Crystal	System	Theory	Remark	Nb(film)–Sr(electrode) contacts per unit interface area [per nm²]	Shortest contact distance between film Nb and electrode Sr atoms [Å]	Average Nb(film)–Sr(electrode) contact distance [Å]	K(film)–Sr(electrode) contacts per unit interface area [per nm²]	Shortest contact distance between film K and electrode Sr atoms [Å]	Average K(film)–Sr(electrode) contact distance [Å]
a shorted capacitor of tetragonal (P4mm) KNbO3 (001) between SrO-ended SrRuO3(001) electrodes	17 cation planes thick, ending in NbO2, cubic perovskite SrRuO3 strained to fit the film, abrupt single-domain model, at the interface that the polarization points away from	r2SCAN+rVV10	not checked against measurements	25.4	3.54	3.54	6.3	4.15	4.15